Simulation summary

DFT-HSE06 predicts that Zr-site Si complexed with O-site N in m-zirconium oxide (charge 0, spin 1/2, on the O site with 4 Zr at a mean 2.21 Å, about C1 symmetry, nucleus: Zr with 6 O at 2.00 to 2.27 Å and 1 N at 2.86 Å, 2.86 Å from the atom with the most spin) (remark: this charge is never the stable one; the isotropic part lacks core polarization) has an anisotropic component (A∥ − A_iso)/2 of the ⁹¹Zr hyperfine tensor of -1.37 MHz.
PBEsol on HSE06 geometries gives Co on Hf's site in HfZrO4 [Pc] (polar orthorhombic phase, Hf and Zr in alternate (001) planes, charge -1, spin 2, about C1 symmetry, nucleus: Zr with 7 O at 2.00 to 2.29 Å, 3.54 Å from the atom with the most spin) (remark: hardly checked against measurements for such a metal; the isotropic part lacks core polarization) an anisotropic component (A∥ − A_iso)/2 of the ⁹¹Zr hyperfine tensor of -0.55 MHz.